HSE06 on r2SCAN geometries run on amorphous In-Zn oxide (In:Zn = 2:1), H atom (of a hydroxyl; nearest O at 0.990 and 1.79 Å; its O has Zn at 1.98 Å (which has 4 O), Zn at 2.22 Å (5 O), In at 2.28 Å (6 O)) at interstitial H (charge -1; as a hydroxyl; nearest metals Zn at 2.1 Å, Zn at 2.4 Å, In at 2.7 Å, In at 2.8 Å and In at 2.9 Å) (remark: such values missed their lab check, which had only other elements; a learned potential made the glass; it may ionize in a larger cell; metals trap two of the electrons, and in HSE06 such forms are almost never as stable as charge +1) finished: ²H NMR quadrupolar coupling parameter C_Q = 0.228 MHz, quadrupolar asymmetry parameter ηQ = 0.07
DFT-r2SCAN run on argon at the Σ9 (114)[1-10] symmetric tilt grain boundary in bcc molybdenum, 0.84 nm² per solute atom (remark: only its sign was checked against measurements) finished: change in ideal work of separation per segregant atom, Rice-Wang thermodynamic model, segregant remaining at its as-fractured site (negative if embrittling) = -5.02 eV, change in the Griffith work of interfacial separation due to the solute (solute left at the site where cleavage finds it) = -0.95 J/m²
r2SCAN on r2SCAN+rVV10 geometries run on amorphous InGaZnO4 with 6.9 OH per nm², C atom (in C7H11NZr; bonded to H, 2 C and Zr; one of 5 alike) of the adsorbed product of the step O-H* + O-Zr(C5H5)(NMe2)2* → (O)2Zr(C5H5)(NMe2)* + HNMe2 (earlier: ZrCp(NMe2)3 binds at O-H and loses NMe2 as HNMe2), coverage 0.86 per nm² (remark: one small patch, and a learned potential made the glass; the surface is metastable, as it has a lower form; the product may have lower forms) finished: ground-state Bader charge of C = -0.15 e, net Bader charge of the core-ionized carbon atom, core-hole charge included = -1.27 e, core-hole-induced increase in the adsorbate's Bader electron count (overestimates CT) = 0.22, range of initial-state C 1s core-level shifts among like atoms (max − min) = 0.09 eV
DFT-HSE06 run on O interstitial defect near the HfO₂–GaN(0001) interface, 1.0 Å into the amorphous HfO2 from interface 1, the Ga face, (0001), of GaN against HfO2, bonded to 2 Ga + 1 N at charge +2, bonded to 1 Ga + 2 Hf at charge -2, Fermi level at the VBM of GaN, against O2 molecules (remark: one site in one model; its depth differs with its charge; not checked against measurements) finished: formation energy, charge state +2 = -0.38 eV, formation energy, charge state +1 = 0.28 eV
DFT-HSE06 run on Si DB (N_3 back-bonds) with added F, Si₃N₄ on polar GaN, near-interface, 1.0 Å into amorphous Si₃N₄ from interface 2 (N face, (000-1), of GaN) (remark: one site in one model; the site was built around H, so may be tight; a lower structure may be missing; not checked against measurements) finished: passivation energy ΔE_pass w.r.t. molecular F₂ at EF − E_VBM = Eg/2 in GaN (< 0 if exothermic) = -4.37 eV, passivation reaction energy (negative if exothermic) from HF, releasing 1/2 H₂, Fermi level at mid-gap of GaN = -1.46 eV
r2SCAN+rVV10 run on bare Cu(110), band of the antisymmetric N-C stretch of CH3 bonded to N (mixed with the rock of CH3 bonded to N; one mode per cell) at the reacting site after the step SiMe3(NMe2) → SiMe3* + NMe2*, 1.1 nm² cell (remark: not checked against measurements; the product may have lower forms) finished: out-of-plane IR intensity per cell = 0.0 km/mol
DFT-r2SCAN run on silicon carbide (space group F-43m), helium interstitial at the Si-core 90-degree Shockley partial, Burgers vector 1/6⟨112⟩, line along ⟨110⟩, glide plane (111), core structure: glide set, with the double-period reconstruction, one defect per 12.3 Å of line (remark: this method missed its lab check in Si) finished: dislocation binding energy for a Fermi level 0.52 eV above the valence band maximum, positive if attractive = 1.15 eV, dislocation binding energy for a Fermi level 1.72 eV above the valence band maximum, positive if attractive = 1.15 eV
DFT-r2SCAN run on α-calcium fluoride, vacancy-La pair (V_Ca–La_Ca), charge -1, atom: F with 3 Ca at 2.24 to 2.25 Å, 2.6 Å from the defect finished: ground-state Bader charge of F = -0.83 e, Bader charge difference Δq of F (defective minus pristine crystal) = 0.02 e
PBEsol ΔSCF on r2SCAN+rVV10 geometries run on Si(100)-(2×1):H with H–Si–Si–H dimers, C atom (in C5H7CuO2; bonded to H and 2 C) of the adsorbed product of the step Si-H* + Cu(acac)2 → Si-Cu(acac)* + Hacac, surface concentration Γ = 0.85 nm⁻² (remark: its lab check passed, but had no case like this; the product may have lower forms) finished: C 1s core ionization energy (relative to the vacuum level of the surface with no adsorbate, calibrated using one experimental peak) = 288.66 eV
DFT-r2SCAN run on rhombohedral lanthanum aluminate (space group R-3c), vanadium at the Al position, charge +2, atom: O with 1 V at 1.87 Å, 1 Al at 1.98 Å and 4 La at 2.56 to 2.94 Å, 1.9 Å from the defect finished: ground-state Bader charge of O = -1.32 e, Bader charge difference Δq of O (defective minus pristine crystal) = 0.23 e
r2SCAN molecular dynamics run on initially clean Al(111) with 14.5 Cl atoms added per nm², recoil ejection of Cl from the surface, one trajectory with 4.307 eV imparted along the outward normal to the topmost atom, Cl, held to the surface by 1 Cl-Al bond, 0.83 nm² surface cell at 0 K finished: PE gain (t = 10.69 fs) = 0.65 eV, PE gain (t = 23.99 fs) = 1.64 eV, PE gain (t = 41.52 fs) = 2.38 eV, PE gain (t = 165.02 fs) = 2.29 eV, PE gain (t = 212.95 fs) = 1.79 eV, PE gain (t = 229.14 fs) = 1.36 eV
harmonic transition-state theory on rev-vdW-DF2 run on reaction Ni(acac)2* → Ni(acac)* + acac* on Al/Ni-terminated NiAl(110) precovered with 21.9 Ni per nm², 1.64 nm² cell, acac: acetylacetonate (remark: this method missed its lab check on clean surfaces' barriers; only an estimate, as no saddle converged; may be too fast, as any rise to the separated fragments isn't counted) finished: log10 of the reactive sticking probability at 300 °C = 0.0